Simulation summary

We ran RPBE-D3//r²SCAN+rVV10 on SiMe2Cl2 adsorbed on amorphous SiO2 with 4.1 OH per nm² (molecularly adsorbed at 0.69 per nm²) (remark: the same calculation in r2SCAN+rVV10 missed its lab check; one small patch, and a learned potential made the glass; the surface is metastable, as it has a lower form) and found that its adsorption energy (negative if bound) is -0.80 eV. We ran DFT-r2SCAN on an In atom (neighbours O at 2.05, 2.09, 2.11, 2.15 and 2.49 Å; nearest metal Ga at 3.04 Å; 3.69 Å from the defect) at an O vacancy holding one H (charge 0; as H on metal; the missing O was bonded to 2 In and 1 Zn; nearest metals Zn at 1.9 Å, In at 2.2 Å, In at 2.2 Å, In at 3.2 Å and Zn at 3.2 Å) in low-density amorphous structure of InGaZnO4 at 5.53 grams per cubic centimetre (remark: not checked against measurements; a learned potential made the glass; it may ionize in a larger cell; this method's Ga and In couplings were 30 to 70% too small in two measured radicals; the isotropic part lacks core polarization; this form is never the stable one in HSE06) and found that its isotropic ¹¹⁵In hyperfine coupling is 69.2 MHz, its principal ¹¹⁵In hyperfine value (smallest in size) is 67.8 MHz, its principal ¹¹⁵In hyperfine value (middle in size) is 68.0 MHz and its principal ¹¹⁵In hyperfine value (largest in size) is 71.8 MHz. When GaEt3 adsorbed on Si(111), with one CH3 on each top Si atom (molecularly adsorbed at 0.87 per nm²) is calculated with ωB97M-V//r²SCAN+rVV10 (remark: not checked against measurements), the adsorption energy (negative if bound) is -0.66 eV.